Simulation summary

Sn5Ge7 (P3m1, no. 156), neutral Cu_{i}, supercell of 36 atoms, under tin-rich conditions; DFT-PBEsol (remark: doubtful); energy of formation: 0.74 eV
MoNb3N4 (P-6m2, no. 187), neutral v_{N} (next to 3 Mo and 3 Nb), pure-element reservoirs, 32-atom supercell; DFT-PBEsol; energy of formation: 1.28 eV
MgZn6Se5Te2 (R3m), neutral Se vacancy (site 1 of 5), 42-atom cell, from the pure elements; DFT-PBEsol; energy of formation: 3.53 eV
AgY3Ca3S8 (R-3m, no. 166), neutral Ag_{i}, pure-element reservoirs, 30-atom supercell; hybrid DFT (HSE06) (remark: doubtful: it includes the strain energy of another functional's geometry); energy of formation: 0.15 eV
Ti3Mo2Al (P4/mmm), neutral Ti-on-Mo antisite, 24-atom cell, from the pure elements; vdW-DF3-opt1 (remark: doubtful: it includes the strain energy of another functional's geometry); energy of formation: 0.19 eV
NiCsC2N2Br (I4/mmm, no. 139), neutral C_{N}, pure-element reservoirs, 28-atom supercell; hybrid DFT (HSE06); energy of formation: 4.17 eV
SnBa3N (P63/mmc, no. 194), neutral v_{Ba}, pure-element reservoirs, 30-atom supercell; hybrid DFT (HSE06) (remark: doubtful: it includes the strain energy of another functional's geometry); energy of formation: 3.07 eV
ScZrCu4Ga2 (P-6m2), neutral Cu vacancy (next to 4 Cu, 3 Ga, 3 Sc and 1 Zr), 32-atom cell, from the pure elements; DFT (r2SCAN); energy of formation: 0.96 eV
AlPd6Mo (P4/mmm, no. 123), neutral v_{Al}, pure-element reservoirs, 32-atom supercell; hybrid DFT (HSE06) (remark: doubtful: it includes the strain energy of another functional's geometry); energy of formation: 3.27 eV
InPd3Nb12 (Pmmm, no. 47), neutral v_{Pd} (site 1 of 2), pure-element reservoirs, 32-atom supercell; hybrid DFT (HSE06) (remark: doubtful: it includes the strain energy of another functional's geometry); energy of formation: 4.27 eV
CoZr6Cl15 (Im-3m, no. 229), neutral v_{Cl} (site 1 of 2), pure-element reservoirs, 44-atom supercell; optB88-vdW (remark: doubtful: it includes the strain energy of another functional's geometry); energy of formation: 4.09 eV
BiSc4Te2Se (P2/m, no. 10), neutral v_{Te} (site 1 of 2), pure-element reservoirs, 32-atom supercell; PET-OMat-S (machine-learned potential); energy of formation: 3.27 eV
NbTaCN (P63mc, no. 186), neutral v_{C}, pure-element reservoirs, 32-atom supercell; DFT-PBEsol; energy of formation: 1.43 eV
Ga4In2As5Sb (Pm, no. 6), neutral As_{Ga} (site 2 of 4), pure-element reservoirs, 24-atom supercell; DFT (r2SCAN); energy of formation: 2.08 eV
Ga3CuIr4 (I4/mmm, no. 139), neutral Cu_{Ga} (8-fold site), pure-element reservoirs, 32-atom supercell; DFT (r2SCAN); energy of formation: 1.70 eV
PtLa6Se5 (C2/m, no. 12), neutral O_{i}, pure-element reservoirs, 36-atom supercell; DFT (r2SCAN); energy of formation: -4.42 eV